{"formula": "ordered NiGe0.5Si0.5", "sg": "No. 31", "xc": "DFT-r2SCAN", "calculated band gap [eV]": 0.00}